Calculations on N on O's site near the interface of amorphous Al2O3 on amorphous InGa3Zn2O8 (6.3 Å into the amorphous InGa3Zn2O8 from interface 1, at a site bonded to 1 Ga + 2 In + 1 Zn) with TASK (remark: one site in one model; a metastable level in HSE06; includes a wider rearrangement of the stack; not converged with the cell's size; its depth differs with its charge; the same calculation in HSE06 missed its lab check) yield a transition level above valence band of amorphous InGa3Zn2O8 (+2/+1) of 1.44 eV.